Calculated properties

r2SCAN predicts that CsCl-type RhIn (Pm-3m, cubic) (biaxially strained by -2% in the (001) plane) has a density of states within about 0.2 eV of the Fermi level of 0.337 states/eV per atom, a mean Fermi velocity of 6.539 10⁵ m/s and a mean in-plane stress, positive in tension of -0.199 GPa. PBEsol gives indium(III) phosphate (InPO4) (Cmmm, orthorhombic) (strained +1.8% in shear between [010] and [100]) (remark: without LO-TO splitting) a top optical phonon of 847 cm⁻¹. Experimentally, unstrained InS (orthorhombic, Pnnm) has a band gap of 2.07 eV (4.2 K). HSE06 predicts that indium monosulfide (InS) (Pnnm, orthorhombic) (biaxially strained by +1.6% in the (001) plane) (remark: doubtful: the result may owe much to the strain of another method's geometry) has a calculated band gap of 2.22 eV. MACE-MPA-0 (machine-learned potential) predicts that Mo2Rh (I4/mmm, tetragonal) has a volume of 15.3 Å³ per atom.